Computed values

CH3CH2SH + Si(OH)(OSiH3)3 → H2O + Si(OSiH3)3(SCH2CH3) transition state (gas phase), singlet path; second reactant: a molecular model of a lone silanol; surface modeled: silica
functional: ωB97X-D3(BJ)
interatomic distance R(Si-S) of the incipient bond: 2.42 Å
Mayer's bond order for the nascent silicon-sulfur bond: 0.72

gas-phase TS connecting the reactants CH3CH2SH and cyclo[NHSiH2NHSiH2] with the product CH3CH2SSiH2NHSiH2NH2, singlet path; second reactant: a molecular model of a silazane ring of two Si; surface modeled: silicon nitride
functional: ωB97X-D3(BJ)
interatomic distance R(Si-S) of the incipient bond: 2.55 Å
Mayer's bond order for the nascent silicon-sulfur bond: 0.56

product complex of the gas-phase reaction CH3CH2SH + Si(OH)3(Si(OH)3) → SiH(OH)3 + Si(OH)3(SCH2CH3), singlet; second reactant: a molecular model of an oxygen vacancy, which is an Si-Si bond; surface modeled: silica
functional: ωB97X-D3(BJ)
d(Si–S) for the bond formed by the reaction: 2.11 Å
Si-S MBO (bond formed on reaction): 1.16